Task: estimate the DFT (r2SCAN) result for PdRh2RuLa6 [R3, #146].
Answer: unscreened free-electron (Drude) plasma energy 2.36 eV, minimum unscreened ħω_p over polarizations 2.20 eV, lowest plasmon frequency 9.99 eV, opaque-surface solar absorptance α_sol 46 %, daylight transmittance of a 10 nm film 25 % and hyperbolic bandwidth 0.00 eV

Q: What does r2SCAN+rVV10 give for C10H10AuN2O2S8 [P21/c, #14]?
A: The interband ε2 at 3 eV is 2.1 and the interband ε2 at 5 eV is 1.3.

Q: What does r2SCAN+rVV10 give for Na2TlRhCl6 [R3]?
A: The E_form is -1.43 eV atom⁻¹.

Task: estimate the DFT (r2SCAN) result for Pd7Nb [I4/mmm, #139].
Answer: niobium 4d density of states at the Fermi energy per eV per niobium atom 0.56 and palladium 4d density of states at the Fermi energy per eV per palladium atom 0.31